Calculated properties

Calculations on H-H bond scission in adsorbed H2 to give 2 H* on Mo(110) precovered by 8.0 H nm⁻² (A = 1.12 nm²) with harmonic transition-state theory on RPBE//rev-vdW-DF2 yield a log10 kb (s⁻¹ per site, unit coverages) at 300 °C of 5.6 and a log10(sr) at 300 °C, with sr the reactive sticking coefficient without blocking by the layer of -1.0. Calculations on the reaction Ru(C2H5)Cp(CO)2* → Ru(C2H4)Cp(CO)2* + H* on Ru(10-11) with harmonic transition-state theory on rev-vdW-DF2 (remark: this method missed its lab check on barriers; a ligand is bound by another atom than usual) yield a log10 kb (s⁻¹ per site, unit coverages) at 300 °C of -9.2.